DFT results

At the r2SCAN meta-GGA level, Na2PtCl6 [P21/c] shows a NN Pt–Cl separation of 2.33 Å and a NN Na–Cl separation of 2.82 Å.
According to r2SCAN meta-GGA, Y2Ti2SiO9 [C2/m] has a NN Si–O separation of 1.58 Å, a NN Ti–O separation of 1.87 Å and a NN Y–O separation of 2.09 Å.
At the r2SCAN meta-GGA level, Dy3NiSi2 [Pnma] shows a NN Ni–Si separation of 2.43 Å and a NN Dy–Ni separation of 2.79 Å.
According to r2SCAN meta-GGA, La2Ni4GaSi [P-3m1] has a NN Ni–Si separation of 2.39 Å, a NN Ni–Ga separation of 2.40 Å and a NN La–Ni separation of 2.87 Å.